DFT results

bare m-ZrO₂(1̄11) surface, surface Zr atom (bonded to 6 O, and to P of the adsorbate; 1.1 Å below the adsorbate-free surface's top heavy atom) beside intact adsorbed PH3, at a coverage of 0.75/nm² / HSE06 ΔSCF on r2SCAN+rVV10 geometries (remark: its lab check passed, but had no case like this; less sure for a transition metal in a compound) / Zr 3d5/2 chemical shift referenced to the substrate's own Zr 3d5/2 line 0.13 eV
SiO₂/Si₃N₄ interface, Si dangling bond (backed by three N) with Al in place of the Si (charge -3; spin moment 1 μB; 2.1 Å into the amorphous Si3N4 from the interface; nearest its centre are Al at 0.0 Å, N at 1.8 Å and N at 1.8 Å) in a stack / PBEsol on HSE06 geometries (remark: atoms' shifts narrowly missed their lab check; one small model of the interface) / defect-induced N 1s core-level binding energy shift (initial-state approximation, single atom at 1.8 Å from the defect centre, lower-valued of 2 groups there) -2.42 eV / defect-induced N 1s XPS binding energy shift in the initial-state approximation for the one atom of the higher-valued of 2 types located 1.8 Å from the center of the defect -2.34 eV / N 1s ΔBE due to the defect (initial state, single atom, r = 1.9 Å from the defect centre) -2.24 eV / Si 2p ΔBE due to the defect (initial state, single atom, r = 2.9 Å from the defect centre) -1.68 eV / Si 2p ΔBE due to the defect (initial state, single atom, r = 3.0 Å from the defect centre) -1.66 eV / O 1s ΔBE due to the defect (initial state, single atom, r = 3.1 Å from the defect centre) -1.26 eV
combined attack of HF and H₃O⁺ on a Si(OH)₃-N(CH₃)SiH₃ cluster representing SiCN with Si–N bond rupture in aqueous medium, 1 M pre-complexed etchant, +3 explicit H2O, associative route / r2SCAN-D4/SMD//B3LYP-D4 (remark: this method missed its lab check; the change with temperature is unreliable; ωB97M-V's Si-N barriers are far below those from measured etch rates) / base-10 logarithm of the per-bond Eyring rate in s⁻¹ at 80 °C and a pre-associated etchant concentration of 1 mol L⁻¹ 9.3
β-Si₃N₄ (space group P6₃/m), interstitial sodium, q = +1, defect density 1×10²⁰ cm⁻³, RTA at 300 K, without phonon-carrier scattering / r2SCAN + T-matrix and Boltzmann transport (remark: this method missed its lab check on dopants that give free carriers; the defect's scattering is probably a little low; this method makes the pure crystal's conductivity far too high; rough, as an atom is too loosely held to be harmonic) / phonon frequency at 50% cumulative lattice thermal conductivity 4.5 THz / Λ_ph at 50% cumulative κ_ph 250 nm
Cr at the Rh(111)/α-Al₂O₃(0001) coincidence interface with Al-terminated α-Al₂O₃, on the most open Rh position, 1 solute per 0.75 nm², 3:1 surface-cell ratio, 30° in-plane rotation, Al₂O₃ under -2.2% and -2.2% strain / r2SCAN meta-GGA (remark: not checked against measurements; an idealized interface, with no sites tried inside the Al2O3; the cell's two interfaces act on each other across the thin layer; the host has moments that may be an artifact) / energy change on moving the solute from a substitutional site in bulk Rh to the segregation site -0.20 eV
a-GaZnO (Ga:Zn = 1:1), Zn atom (neighbours O at 1.96, 2.04 and 2.35 Å; H at 1.60 Å; nearest metal Ga at 2.64 Å; 1.6 Å from the defect) at an O vacancy with one H 2.2 Å away (charge -1; as H on metal; the missing O was bonded to 1 Ga and 3 Zn; the metals nearest to the vacant site are Ga at 1.5 Å, Zn at 1.7 Å, Zn at 1.8 Å, Zn at 2.0 Å and Ga at 3.3 Å) / r2SCAN meta-GGA (remark: such values missed their lab check; a learned potential made the glass; metals trap two of the electrons) / ⁶⁷Zn quadrupolar coupling constant C_Q -27.3 MHz / asymmetry parameter of the nuclear quadrupole interaction 0.71
pristine InAs(110), etch step *AsH + HF(g) → F (on 1 In) + *AsH-H (HF splitting its H-F bond; once the site has reacted with 1 HF), A_cell = 1.57 nm² / rev-vdW-DF2//r2SCAN+rVV10 (remark: not checked against measurements; the product is barely a minimum) / reaction energy ΔE_r (product relative to isolated reactants) 0.06 eV
N on Si's site near the interface of pseudomorphic Si0.75Ge0.25 on Si(001), 7.9 Å into Si₀.₇₅Ge₀.₂₅ from interface no. 1, site having 1 Ge and 3 Si atoms as bonding partners / HSE06 hybrid DFT (remark: one site in one model) / total spin magnetization in charge state -1 0.00 Bohr magnetons / minimum bond length at the N atom (N–Si bond), charge state -1 1.813 Å / IAO charge of the N atom, charge state -1 -0.99 e
fluorinated α-Al₂O₃(0001) (15.3 bridging F/nm²) after adsorption of 5.8 HF/nm², 1.37 nm² slab cell / r2SCAN+rVV10 (remark: a rebuilt layer, which a real surface needn't reach) / ⟨q_Bader⟩ after modification, surface O coordinated by 1 added H -1.52 e / mean O–Al back-bond length after modification, intact back bonds of surface O bonded to 1 added H 1.919 Å
diamond cubic Si, selenium–arsenic defect pair (Se_Si–As_Si), charge 0, spin 1/2, about C3v symmetry, nucleus: Si with 4 Si at 2.36 Å, 4.46 Å from the atom with the most spin, mean of 3 alike / PBEsol on HSE06 geometries (remark: probably depends on the cell's size; the isotropic part lacks core polarization) / Si-29 contact hyperfine constant -15.8 MHz / ²⁹Si dipolar hyperfine coupling T (A∥ = a_iso + 2T) 0.05 MHz
a-InGaZnO (In:Ga:Zn = 3:1:2), O atom (bonded to 2 In and 2 Zn; 2.97 Å from the defect) at an O vacancy holding one H (charge -1; as H on metal; the missing O was bonded to 3 In and 1 Ga; nearest metals In at 2.0 Å, Ga at 2.1 Å, In at 2.2 Å, In at 2.2 Å and Zn at 3.3 Å) / r2SCAN meta-GGA (remark: not checked against measurements; a learned potential made the glass; it may ionize in a larger cell; metals trap two of the electrons, and in HSE06 such forms are almost never as stable as charge +1; without the cell's charged background, about 0.2 eV higher per unit of positive charge; with the core hole its sign may differ) / O 1s BE shift (initial state only) vs. mean O BE of the defect-free film -0.07 eV / defect-induced initial-state shift in the O 1s binding energy of the same atom -0.02 eV
SiH3N(CH3)2 adsorbed on Si-terminated NiSi2(111) precovered with 3.5 N(CH3)2 per nm², 1.15 nm² cell / RPBE//rev-vdW-DF2 (remark: the same calculation in rev-vdW-DF2 missed its lab check on clean surfaces) / adsorption energy E_ads (negative = bound) 0.49 eV
clean InP(110) surface, C atom (bonded to 3 H and Si; one of 3 alike) of intact adsorbed SiMe3Cl, at a coverage of 0.68/nm² / HSE06 ΔSCF on r2SCAN+rVV10 geometries (remark: not checked against measurements) / core-level shift (CLS) of C 1s relative to the C atom with 3 H and one Si as nearest neighbors in the free Me3SiCl molecule -0.28 eV
amorphous In-Ga oxide (In:Ga = 1:1), O atom (bonded to 2 In and 1 Ga; 3.31 Å from the defect) at an O vacancy with one H 3.4 Å away (charge -1; as H on metal; the missing O was bonded to 3 In and 1 Ga; the metals nearest to the vacant site are In at 1.5 Å, In at 2.0 Å, Ga at 2.2 Å, In at 3.3 Å and Ga at 3.6 Å) / r2SCAN meta-GGA (remark: such values missed their lab check; a learned potential made the glass; metals trap two of the electrons, and in HSE06 such forms are almost never as stable as charge +1) / ¹⁷O quadrupole coupling constant (C_Q) 4.82 MHz / asymmetry parameter of the nuclear quadrupole interaction 0.58
otherwise H-covered 2×1 surface of 3C-SiC(001), reaction H(g) + CH3* → CH2* + H2(g) (abstraction by a radical) at a surface Si atom, H bonded to a neighbouring Si, A = 1.52 nm² per cell / r2SCAN+rVV10 (remark: this method missed its lab check on barriers; a lower path may exist) / transition state energy with respect to the isolated reactants 0.13 eV / reverse barrier height with respect to the products in their adsorbed state 0.57 eV
hydroxylated monoclinic HfO2(001), with 7.6 bridging OH per nm², surface Hf atom (bonded to 6 O, and to O of the adsorbate; 1.1 Å below the adsorbate-free surface's top heavy atom; one of 2 alike) beside intact adsorbed CO2, coverage 0.95 per nm² / r2SCAN ΔSCF on r2SCAN+rVV10 geometries (remark: its lab check passed, but had no case like this; a bond of the surface opens; less sure for a transition metal in a compound) / Hf 4f7/2 chemical shift referenced to the substrate's own Hf 4f7/2 line 0.21 eV / initial-state part of BE(Hf 4f7/2) − BE(substrate Hf 4f7/2) -0.01 eV / final-state term of ΔE_B(Hf 4f7/2) relative to the substrate peak 0.22 eV